Simulation summary

We ran DFT (r2SCAN) on LuCs3Ge3O9 (Cmcm, #63) and found that its net magnetization is 0.00 μB/atom.
We ran DFT-PBEsol on In2TcZr2Li (P4/mmm, #123) and found that its net magnetization is 0.00 μB/atom.
We ran DFT (r2SCAN) on magnesium boron nitride (P63/mmc, #194) and found that its ρ_calc is 2.41 g/cm3, its E_compound − E_competing phases is 16 meV atom⁻¹ and its cohesive energy of the solid is 4.71 eV per atom. In experiments on it, the density is 2.4 g/cm³ (hexagonal, Mg3BN3(I), low-pressure phase, calculated from lattice parameters).
When copper(I) hexafluoroantimonate (R-3, #148) is calculated with hybrid DFT (HSE06), the calculated smallest direct band-gap energy E_g,dir is 0.73 eV.
We ran PBEsol, from the optical spectrum on Al3ZnPd4 (R-3m, #166) (wavelength: 633, thickness: 10) and found that its ω_p,intra is 7.76 eV.
We ran r2SCAN+rVV10 on K2Ag2BH4 (R3m) and found that its atomic volume is 17.5 Å³ per atom.
When Mg2PbF6 (P-31m, #162) is calculated with r2SCAN+rVV10, the wavenumber of the lowest optical phonon at the Γ point is 78 cm-1 and the highest phonon frequency at Γ with the non-analytical term correction is 573 cm-1.
We ran DFT (r2SCAN) on TaLuSr2O6 (P21/c, #14) and found that its atomic volume is 13.8 Å³ per atom.
When Ga2BaSe4 (Cccm, #66) (temperature: 300) is calculated with Boltzmann equation in r2SCAN, the r2SCAN BTE lattice thermal conductivity at 300 K, averaged over x, y and z is 2.33 W/m·K, the minimum over directions of the r2SCAN lattice thermal conductivity (LTC) at 300 K is 1.37 W/m·K, the ratio of the largest to the smallest principal lattice thermal conductivity at 300 K calculated with r2SCAN is 2.9, the mean fractional phonon linewidth ⟨Γ/ω⟩ at T = 300 K from r²SCAN is 1.6 % and the off-diagonal fraction κ_OD/κ_L at 300 K (BTE, r2SCAN) is 4 %.
We ran hybrid DFT (HSE06) on LuNaO2 (R-3m, #166) and found that its atomic volume is 13.2 Å³ per atom.
We ran r2SCAN+rVV10 on CsP (P212121, #19) and found that its atomic volume is 34.0 Å³ per atom.
We ran r2SCAN+D4 on zirconium tetrachloride (Fdd2, #43) and found that its ρ_calc is 2.96 g/cm3. As measured, ZrCl4 (P2/c) has a density of 2.8 g/cm³ (298 K).
We ran DFT-PBEsol on CuLi2Ge2 (I41/amd, #141) and found that its resistivity ρ at 300 K is 13.3 μΩ-cm.
We ran DFT (r2SCAN) on B1 hafnium nitride (wavelength: 633, thickness: 10) and found that its minimum plasma energy over polarizations is 9.33 eV, its width of the transparency window above the lowest plasmon is 0.13 eV, its reflectance (633 nm) is 96 %, its plasmonic quality factor −ε_1/ε_2 at 633 nm is 10.89, its color coordinate L* is 97 and its a* is -1.
When PtLiH2 (R-3m, #166) is calculated with DFT-PBEsol, the square-wire resistivity ρ (w = 8 nm, T = 300 K) is 8.6 μΩ-cm.
We ran an optimally tuned hybrid (PBE-based, with a spin-orbit correction) on BeCu2GeS4 (I-42m, #121) and found that its calculated E_g^dir − E_g (optimally tuned hybrid) is 0.08 eV.
We ran r2SCAN+rVV10 on Y2Ge2Te (R-3m) and found that its net magnetization is 0.00 μB/atom.
When Ti2CN (R-3m) is calculated with r2SCAN+rVV10, the ρ_calc is 5.19 g/cm3, the E_compound − E_competing phases is 2 meV atom⁻¹, the cohesive energy of the solid is 7.14 eV per atom and the Fermi-level density of states is 0.33 per eV per atom.
When KAlC2N4 (I41/acd, #142) is calculated with DFT (r2SCAN), the net magnetization is 0.00 μB/atom.
We ran r2SCAN+rVV10 on AgAl4 (P63/mmc) and found that its ω_p (maximum over directions) is 8.68 eV and its largest minus smallest principal plasma frequency is 1.12 eV.
We ran r2SCAN+rVV10, for one domain at 0 K on Li2ZnCl4 (I-42m) and found that its unsigned longitudinal piezoelectric modulus d in the c direction is 0.0 pC/N.
When Bi2Pd2Ra (P4/nmm, #129) is calculated with DFT (r2SCAN), the E_f is -0.63 eV per atom.
When Ca2LuBiO6 (R-3) is calculated with r2SCAN+rVV10, the lowest optical phonon frequency is 123 cm-1, the highest phonon frequency at Γ with the non-analytical term correction is 672 cm-1 and the total bandwidth of hyperbolic dispersion is 248 cm-1.
When bismuth sulfobromide (Pnma, #62) is calculated with PBE+D3, the ρ_calc is 5.93 g/cm3. Measurements on it find a density of 6.83 g/cm³ (298 K, X-ray).
When Ni2YSi2 (I4/mmm, #139) is calculated with DFT (r2SCAN), the E_compound − E_competing phases is 145 meV atom⁻¹, the cohesive energy of the solid is 5.28 eV per atom and the Fermi-level density of states is 0.44 per eV per atom.
When NaThS2 (R-3m) is calculated with DFT (r2SCAN), the ρ_calc is 5.55 g/cm3, the E_compound − E_competing phases is 81 meV atom⁻¹, the cohesive energy of the solid is 5.10 eV per atom and the Fermi-level density of states is 0.67 per eV per atom.
When Ga2InTlSr (I-4m2, #119) is calculated with DFT (r2SCAN), the E_f is -0.36 eV per atom.
We ran a learned potential, at 300 K with vibrations, on a structure that the potential relaxed and DFT didn't on Cu2P (Fm-3m, #225) and found that its volume at 300 K from a machine-learned potential including vibrational effects is 13.80 Å³ per atom.
We ran DFT (r2SCAN) on AgMoO2(AsO4) (Pnma) and found that its E_f is -1.46 eV per atom.
When SnSrN2 (I-42d, #122) is calculated with DFT (r2SCAN), the r2SCAN-calculated ε_inf is 5.87.
We ran DFT (r2SCAN) on CuYCs2Br6 (Fm-3m, #225) (remark: without LO-TO splitting) and found that its ω_max(Γ) is 188 cm-1.
We ran r2SCAN+rVV10 on HgNbS2 (P-6m2) and found that its E_f is -0.91 eV per atom.